Task: estimate the HSE06 hybrid DFT result for C16H15ClN2OS (P-1).
Answer: calculated E<sub>gap</sub> 3.44 eV

Task: estimate the r2SCAN meta-GGA result for Hf<sub>2</sub>MnSi<sub>2</sub> (P4/mbm, #127).
Answer: bulk modulus 142 GPa

Q: What does r2SCAN meta-GGA give for BaSrSnGe (Amm2, #38)?
A: The mean Bader basin volume V<sub>Bader</sub> of Ba is 31.2 Å3, the mean Bader basin volume V<sub>Bader</sub> of Sr is 23.2 Å3, the mean Bader basin volume V<sub>Bader</sub> of Sn is 44.0 Å3 and the mean Bader basin volume V<sub>Bader</sub> of Ge is 38.9 Å3.

Q: What does r2SCAN meta-GGA give for ScAuGa<sub>5</sub> (P4/mmm, #123)?
A: The real part ε<sub>1</sub> of the complex permittivity for 633 nm light is -8.7 and the imaginary part of the dielectric constant at a wavelength of 633 nm is 27.

Q: What does r2SCAN meta-GGA give for Zr<sub>5</sub>Cu<sub>4</sub>Al (P4/mmm, #123)?
A: The net magnetic moment μ is 0.23 μ_B/atom.

Task: estimate the HSE06 hybrid DFT result for CeMgGeH (P4/nmm, #129).
Answer: calculated E<sub>gap</sub> 0.00 eV

Task: estimate the r2SCAN meta-GGA result for ScPt<sub>5</sub> (P-62m, #189).
Answer: ω<sub>p</sub> 4.72 eV, root mean square (RMS) electron velocity on the Fermi surface 3.76 ×10⁵ m/s, ρ<sub>0λ</sub> product 10.2 ×10⁻¹⁶ Ω m², minimum plasma frequency 4.70 eV, maximum plasma frequency 4.75 eV and ρλ product along the best axis 9.12 ×10⁻¹⁶ Ω m²

Task: estimate the r2SCAN meta-GGA result for MgTaPt<sub>2</sub> (P4/mmm, #123).
Answer: modulus of rigidity 96.9 GPa, elastic modulus 246 GPa, Poisson's ratio 0.27, mass density 15.6 g/cc, hydrostatic bulk modulus 178 GPa and elastic anisotropy (universal index) 0.47

Q: What does r2SCAN meta-GGA give for Y<sub>2</sub>CoAl<sub>4</sub>Si<sub>2</sub> (I4/mmm, #139)?
A: The avg. Im ε<sub>inter</sub> for λ from 800 to 2500 nm is 21.

Q: What does r2SCAN meta-GGA give for FeAl<sub>2</sub>S<sub>4</sub> (I-4, #82)?
A: The mean Bader basin volume V<sub>Bader</sub> of Fe is 13.5 Å3, the mean Bader basin volume V<sub>Bader</sub> of Al is 5.2 Å3 and the mean Bader basin volume V<sub>Bader</sub> of S is 31.0 Å3.

Task: estimate the r2SCAN meta-GGA result for Hf<sub>2</sub>Ni<sub>2</sub>Ir<sub>2</sub>ZnAl (P-4m2, #115).
Answer: Fermi-level DOS projected onto Hf 5d orbitals (per eV per Hf atom) 0.43, Fermi-level DOS projected onto Ni 3d orbitals (per eV per Ni atom) 0.61, Fermi-level DOS projected onto Ir 5d orbitals (per eV per Ir atom) 0.34, Fermi-level DOS projected onto Zn 3d orbitals (per eV per Zn atom) 0.007 and Fermi-level DOS projected onto Al 3p orbitals (per eV per Al atom) 0.28

Task: estimate the r2SCAN+rVV10 shifted to the HSE06 gap result for Tb<sub>7</sub>NiI<sub>12</sub> (R-3, #148).
Answer: long-wavelength refractive index 3.26, ion-clamped dielectric constant 10.6, refractive index n (λ = 589 nm) 2.25, Δn (long-wavelength limit) 0.638, birefringence Δn at 589 nm 0.231 and direct absorption edge (α = 1 μm⁻¹) 0.52 eV

Q: What does r2SCAN meta-GGA give for Y<sub>2</sub>PdZn<sub>4</sub>Ga<sub>3</sub> (P-4m2, #115)?
A: The Fermi-level DOS projected onto Y 4d orbitals (per eV per Y atom) is 0.87, the Fermi-level DOS projected onto Pd 4d orbitals (per eV per Pd atom) is 0.28, the Fermi-level DOS projected onto Zn 3d orbitals (per eV per Zn atom) is 0.016, the Fermi-level DOS projected onto Ga 4s orbitals (per eV per Ga atom) is 0.030 and the Fermi-level DOS projected onto Ga 4p orbitals (per eV per Ga atom) is 0.44.

Task: estimate the r2SCAN meta-GGA result for SmRhZn (Pnma).
Answer: ω<sub>p</sub> 3.87 eV, root mean square (RMS) electron velocity on the Fermi surface 4.89 ×10⁵ m/s, ρ<sub>0λ</sub> product 17.2 ×10⁻¹⁶ Ω m², minimum plasma frequency 2.94 eV, maximum plasma frequency 4.55 eV and ρλ product along the best axis 12.0 ×10⁻¹⁶ Ω m²

Q: What does r2SCAN meta-GGA give for Gd2Mo2C3 (C2/m)?
A: The interband part of Im ε(ω) at a photon energy of 3 eV is 9.8 and the interband part of Im ε(ω) at a photon energy of 5 eV is 10.

Task: estimate the r2SCAN meta-GGA result for Na<sub>4</sub>YSc<sub>3</sub>Se<sub>8</sub> (R-3m, #166).
Answer: electron effective mass m<sub>n</sub>* (density of states) 1.5 m_e, effective density of states in the conduction band at room temperature 4.7e+19 cm^-3, splitting between the lowest and second-lowest conduction bands 0.00 eV, effective hole mass 0.65 m_e, density of states effective mass of holes 1.4 m_e and N<sub>V</sub> (300 K) 4.3e+19 cm^-3